Calculated properties

Compound & Functional & Remark & Energy of the pair of substitutional Ru and a vacancy on Ir sites above the most stable state of Ru there [eV] \\
\hline
migration of Ru atoms through the bulk iridium lattice & DFT-r2SCAN & this method missed its lab check; not relaxed in its magnetic state & 1.66 \\